W(110), with half a layer of O in threefold hollows (2×1), HfCl4 adsorbed on a full inhibitor layer of butanethiol (bound by BuSH → C4H9S* + ½ H2; 5.3 per nm²), 1.70 nm² cell; r2SCAN+rVV10; minimum interatomic distance between Hf of the adsorbed molecule and H of the inhibitor layer 3.02 Å; Hf height of the precursor above the pristine layer's top heavy atom 2.4 Å; total Bader charge of the adsorbed molecule 0.01 e
bare Ru(0001), (cyclopentadienyl)tris(dimethylamido)hafnium adsorbed on a full inhibitor layer of butyltrihydroxysilane (bound by Si(nBu)(OH)3 → SiC4H11O3* + ½ H2; 5.1 per nm²), 1.57 nm² cell; r2SCAN+rVV10; minimum interatomic distance between Hf of the adsorbed molecule and H of the inhibitor layer 3.11 Å; Hf height of the precursor above the pristine layer's top heavy atom 2.7 Å; total Bader charge of the adsorbed molecule 0.02 e